At the r²SCAN level, carbon dioxide (P6222) shows a computed bandgap energy of 6.95 eV.
According to HSE03, scandium oxide (R-3c) has a computed bandgap energy of 5.89 eV. Experimentally, Sc2O3 (Ia-3) has a band gap of 5.9 eV (single crystal).
According to GGA-PBEsol, YbNb2O6 (P4/mmm) (in the unit cell of EuNb2O6) (remark: 4f levels left out) has a computed bandgap energy of 1.32 eV.
At the GGA-PBEsol level, GaAlN2 (R3m) shows a computed bandgap energy of 2.67 eV.
According to r²SCAN, Ni3CuAl2 (P-6m2) has a computed bandgap energy of 0.00 eV.
At the GGA-PBE level, scandium aluminate (R-3) shows a computed bandgap energy of 4.64 eV.
According to GGA-PBE, Na2Nb2O3Te3 (R3m) has a computed bandgap energy of 0.00 eV.
According to WC, Na2TaNbO6 (Fm-3m) has a computed bandgap energy of 1.93 eV.
According to r2SCAN+D3(BJ), CuZnSSe (P3m1) (+2% isotropic strain within the (10-10) plane) has a computed bandgap energy of 0.00 eV.
At the DFT-LDA level, SnGe2 (P3m1) shows a computed bandgap energy of 0.00 eV.
According to r2SCAN+rVV10, Hg6Sb3As (R-3m) (in the unit cell of Cd6Sb3As) has a computed bandgap energy of 0.00 eV.
At the GGA-PBE level, WRu (R-3m) shows a computed bandgap energy of 0.00 eV. Measurements on WRu (phase not stated) find a band gap of 0 eV (a metal, no gap).
At the vdW-DF-cx level, greenockite (cadmium sulfide) shows a computed bandgap energy of 1.25 eV. Experimentally, it has a band gap of 2.4 eV (greenockite).
According to PBE+U, PbHgSSe (P3m1) has a computed bandgap energy of 0.35 eV.
At the HSE06@PBE level, a two-dimensional structure of arsenic triselenide shows a computed bandgap energy of 2.11 eV.
At the HSE03 level, ScAlN2 (P3m1) (P = 12 GPa) shows a computed bandgap energy of 4.43 eV.
According to PBE+D3(BJ), InGaAl2N4 (Pm) has a computed bandgap energy of 1.58 eV.
According to GW (G₀W₀@PBE), h-ScN (P63/mmc) (started as P63/mmc) has a computed bandgap energy of 1.52 eV. Measurements on ScN (Fm-3m) find a band gap of 0.9 eV.
According to revPBE, PbZn5S6 (P3m1) (in the unit cell of CdZn5S6) has a computed bandgap energy of 1.17 eV.
At the HSE06@PBE level, In2AlGaSSe3 (P3m1) (+1.6% strain along [1-100], no Poisson relaxation) shows a computed bandgap energy of 1.18 eV.
According to GGA-PBEsol, a two-dimensional structure of ZrSnS4 has a computed bandgap energy of 0.21 eV.
At the revPBE level, TiTaSe4 (Cmmm) shows a computed bandgap energy of 0.00 eV.
According to GGA-PBE, Si2CGe (P3m1) (-2% isotropic strain within the (10-10) plane) has a computed bandgap energy of 0.00 eV.
According to PBE0@PBE, Ge2Si3C5 (Cm) has a computed bandgap energy of 2.96 eV.